Compound  Method  Remark  Result
amorphous Hf55Al33Si12 oxide  r²SCAN+rVV10  a learned potential made the glass  mass density 6.790 g/cm3; modulus of elasticity in tension 133 GPa; average number of nearest neighbors per cation 5.41; bond length (mean) 1.976 Å; formation energy per atom -3.45 eV/atom
Al$_{23}$B$_{10}$Ti$_{67}$ metallic glass  r2SCAN  a learned potential made the glass  mass density 4.146 g/cm3; average coordination number 11.9; bond length (mean) 2.798 Å; formation energy per atom -0.186 eV/atom
a-Hf$_{0.57}$La$_{0.32}$Si$_{0.11}$O$_{1.84}$  r²SCAN+rVV10  a learned potential made the glass  mass density 7.392 g/cm3; modulus of elasticity in tension 104 GPa; average number of nearest neighbors per cation 6.17; bond length (mean) 2.208 Å; formation energy per atom -3.67 eV/atom
a-Al$_{0.8}$Mg$_{0.2}$O$_{x}$N$_{y}$ (N/(N+O) = 0.09)  r²SCAN+rVV10  a learned potential made the glass  mass density 3.024 g/cm3; modulus of elasticity in tension 150 GPa; average number of nearest neighbors per cation 4.38; bond length (mean) 1.848 Å; formation energy per atom -2.98 eV/atom